DFT results

- Cr2Si2Te5S, 2D sheet: SevenNet-l3i5 (machine-learned potential) enthalpy of formation -0.26 eV per atom
- Pt4Se3S3Te2, sheet: PBE+D3(BJ) enthalpy of formation -0.27 eV per atom
- MgZn2O3 (Cm): SevenNet-l3i5 (machine-learned potential) enthalpy of formation -1.84 eV per atom
- orthorhombic TiGeO4 (Cmmm): PBE (remark: doubtful: it includes the strain energy of another functional's geometry) enthalpy of formation -2.29 eV per atom
- hexagonal V6As5P (P-62m): PET-OMat-S (machine-learned potential) enthalpy of formation -0.51 eV per atom
- Mg3CdO4 (Pm-3m): r²SCAN enthalpy of formation -2.44 eV per atom
- orthorhombic AlSc3Ga4P8 (Fmm2): PBEsol enthalpy of formation -0.56 eV per atom
- orthorhombic PtPd5Ge3 (Amm2): MACE-MPA-0 (machine-learned potential) enthalpy of formation -0.53 eV per atom
- monoclinic ZnMgCl4 (P2/m): PBE+D3(BJ) enthalpy of formation -1.59 eV per atom
- Cu7Au2Zn3 (P321): LDA enthalpy of formation -0.05 eV per atom
- monoclinic Zn6CdO7 (C2/m): PBE enthalpy of formation -1.21 eV per atom
- monoclinic TaPO5 (C2/c): r²SCAN enthalpy of formation -2.84 eV per atom